Sc5Zn3 in No. 123 was studied in r²SCAN, where its total magnetic moment per atom equals 0.00 μ_B/atom.

Ti6FeP2 in No. 189 was studied in r²SCAN, where its product of resistivity and electron mean free path along the least favourable axis equals 48.1 ×10⁻¹⁶ Ω m².

K3GdNb2O8 in No. 164 was studied in r²SCAN, where its total magnetic moment per atom equals 0.50 μ_B/atom.

Zr3Pd7 in No. 12 was studied in r²SCAN, where its Im ε_inter at ħω = 0.5 eV equals 39, its Im ε_inter at ħω = 0.75 eV equals 29, its Im ε_inter at ħω = 1 eV equals 30, its Im ε_inter at ħω = 1.25 eV equals 27, its Im ε_inter at ħω = 1.5 eV equals 21 and its Im ε_inter at ħω = 2 eV equals 22.

K5AlW6O22 in No. 5 was studied in r²SCAN, where its formation energy relative to the convex hull equals 11 meV per atom, its cohesion energy equals 5.92 eV per atom, its ρ_calc equals 5.30 g/cc and its DFT+SOC formation energy equals -2.434 eV per atom.

Within r2SCAN+rVV10, InAlSe2 in No. 140 is found to have an unscreened intraband plasma energy of 1.55 eV, a minimum Drude plasma frequency over polarization directions of 1.02 eV, a lowest plasmon energy of 15.65 eV, a solar-weighted absorptance of an optically thick sample of 70 %, a daylight transmission at 10 nm thickness of 66 % and a spectral extent of optical hyperbolicity of 0.00 eV.

LiAgSc2Se4 in No. 10 was studied in r2SCAN shifted to the HSE06 gap, where its calculated onset energy in excess of the band gap Eg equals 0.71 eV, its photon energy hν at the 10 per micron onset of direct absorption equals 2.80 eV, its absorption coefficient at 589 nm from direct transitions equals 0.00 per μm and its theoretical maximum power conversion efficiency of a 0.5 μm thick solar cell from direct absorption equals 8.8 %.

Ba2CdIrO6 in No. 225 was studied in r²SCAN, where its spacing between the uppermost valence band and the next one of like spin equals 0.00 eV.

InAlSn in No. 216 was studied in r²SCAN, where its wavelength at the reflectance minimum equals 440 nm and its minimum reflectance of the dip equals 62 %.

triclinic rubidium niobate was studied in r²SCAN, where its effective electron mass at 2° to the a direction equals 3.4 m_0, its effective mass of electrons at an angle of 6° to the normal of the ab plane equals 17 m_0 and its electron effective mass at 7° from the b axis equals 29 m_0.

Rb2SnBr5Cl in No. 107 was studied in r2SCAN+rVV10, where its avg. Bader charge (Rb) equals 0.87 e, its avg. Bader charge (Sn) equals 1.85 e, its avg. Bader charge (Br) equals -0.59 e and its avg. Bader charge (Cl) equals -0.66 e.

Within r²SCAN, TaNb12Au3 in No. 47 is found to have a Ta 5d electron count per atom (filled states) of 3.9, a tantalum 5d band centre (filled states only, Fermi level at zero) of -1.91 eV, a Nb 4d electron count per atom (filled states) of 4.3, a niobium 4d band centre (filled states only, Fermi level at zero) of -1.95 eV, an Au 5d electron count per atom (filled states) of 9.4 and a gold 5d band centre (filled states only, Fermi level at zero) of -5.66 eV.

GdBrF2 in R-3m was studied in r2SCAN+rVV10, where its site-projected magnetic moment of Gd equals 6.88 Bohr magnetons.

Within r²SCAN, K5CdF8 in I-4 is found to have a nearest-neighbour bond length d(Cd–F) of 2.30 Å and a nearest-neighbour bond length d(K–F) of 2.58 Å.

MoNi15Al4 in No. 123 was studied in r²SCAN, where its Vzz(Mo) equals 3.58 ×10²¹ V/m², its EFG asymmetry (Mo) equals 0.00, its size of the Mo NMR quadrupolar coupling CQ equals 1.90 MHz and its max. NQR freq. (Mo) equals 0.571 MHz.

Within r²SCAN, GdYbV2O8 in No. 119 is found to have a hole effective mass mh* in the (001) plane of 27 m_0 and a hole effective mass along the c axis of 28 m_0.

Ba2TeSe2 in I4/mmm was studied in r2SCAN+rVV10, where its electron effective mass m* equals 0.43 m_0.

CuInAl4S8 in No. 160 was studied in r²SCAN, where its elastic modulus c11 equals 161 GPa, its elastic modulus c12 equals 60.4 GPa, its elastic modulus c13 equals 50.9 GPa, its elastic modulus c33 equals 180 GPa, its elastic modulus c44 equals 39.6 GPa and its elastic modulus c14 equals 18.1 GPa.

Within r²SCAN, Dy2Ti3Si4 in P41212 is found to have a lightness (L*) of 74, a CIE a* of -1, a CIELAB b* (+ yellow, − blue) of 3 and a C*ab of 3.

La4SnCBi in No. 63 was studied in r²SCAN, where its tin 5p band centre (filled states only, Fermi level at zero) equals -1.61 eV, its C 2p electron count per atom (filled states) equals 3.0, its carbon 2p band centre (filled states only, Fermi level at zero) equals -2.07 eV, its Bi 6s electron count per atom (filled states) equals 1.6, its bismuth 6s band centre (filled states only, Fermi level at zero) equals -10.98 eV and its Bi 6p electron count per atom (filled states) equals 3.8.

lanthanum fluoride selenide (LaSeF) in No. 194 was studied in r²SCAN, where its electron effective mass for density of states calculations equals 0.46 m_0, its conduction-band effective DOS at room temperature equals 7.9e+18 per cm³, its CB1–CB2 separation equals 1.18 eV, its hole effective mass mh* equals 1.2 m_0, its hole density-of-states effective mass equals 2.1 m_0 and its 300 K effective density of valence-band states NV equals 7.6e+19 per cm³.

Within r²SCAN, Y2ScGaN in P4/mmm is found to have a bulk modulus B of 101 GPa.

Cs2TlCrI6 in No. 225 was studied in r2SCAN+U+rVV10, where its heat of formation equals -1.08 eV per atom.

Within r²SCAN, Au4Be3 in No. 139 is found to have an Im ε_inter at ħω = 0.5 eV of 46, an Im ε_inter at ħω = 0.75 eV of 36, an Im ε_inter at ħω = 1 eV of 24, an Im ε_inter at ħω = 1.25 eV of 20, an Im ε_inter at ħω = 1.5 eV of 20 and an Im ε_inter at ħω = 2 eV of 20.

Cs3CrF6 in No. 12 was studied in r2SCAN+U, where its magnetic polarization J equals 0.17 T.

Within r2SCAN+U shifted to the HSE06 gap, Cs2Fe2P3O8F7 in Aea2 is found to have a photon energy hν at the 1 per micron onset of direct absorption of 4.21 eV, a calculated onset energy in excess of the band gap Eg of 0.00 eV, a photon energy hν at the 10 per micron onset of direct absorption of 4.35 eV, an absorption coefficient at 589 nm from direct transitions of 0.00 per μm and a theoretical maximum power conversion efficiency of a 0.5 μm thick solar cell from direct absorption of 0.0 %.

Within r2SCAN+U, CaLaTi2O6 in Pc is found to have a shear modulus μ of 85.4 GPa, a Young's modulus (Y) of 221 GPa, a Poisson's ratio of 0.30, a ρ_calc of 5.18 g/cc, an incompressibility K of 180 GPa and an A^U of 0.12.

Within r²SCAN, LaFe2PN in No. 63 (remark: metallic, and in good metals electrons carry most of the heat) is found to have a Pugh ratio (K/G) of 1.67, a longitudinal speed of sound of 5.92 km s⁻¹, a transverse wave speed cT of 3.42 km s⁻¹, an average acoustic velocity of 3.79 km s⁻¹, a Debye temperature θD of 463 K and a glass limit of κ_lat of 1.2 W/m-K.

Tb3SiBr3 in No. 214 was studied in r2SCAN+rVV10, where its N_5d(EF) of Tb in states/(eV·Tb atom) equals 0.63, its N_3p(EF) of Si in states/(eV·Si atom) equals 0.052 and its N_4p(EF) of Br in states/(eV·Br atom) equals 0.033.

Within r²SCAN, Hf4In5Ga2 in P2/m is found to have an unscreened intraband plasma energy of 2.65 eV, a minimum Drude plasma frequency over polarization directions of 1.74 eV, a lowest plasmon energy of 14.41 eV, a solar-weighted absorptance of an optically thick sample of 43 %, a daylight transmission at 10 nm thickness of 18 % and a spectral extent of optical hyperbolicity of 0.00 eV.

CaPb4Se5 in No. 139 was studied in r2SCAN with spin–orbit coupling, where its valence-band spin splitting equals 0.00 meV, its coefficient α of the SOC-induced valence-band spin splitting equals 0.00 eV Å, its conduction band spin-splitting energy equals 0.00 meV and its SOC-induced spin-splitting parameter α (conduction band) equals 0.00 eV Å.

Y2In3Sn in No. 25 was studied in r²SCAN, where its Y 4d electron count per atom (filled states) equals 2.2, its yttrium 4d band centre (filled states only, Fermi level at zero) equals -2.24 eV, its In 5s electron count per atom (filled states) equals 1.1, its indium 5s band centre (filled states only, Fermi level at zero) equals -6.30 eV, its In 5p electron count per atom (filled states) equals 2.1 and its indium 5p band centre (filled states only, Fermi level at zero) equals -3.31 eV.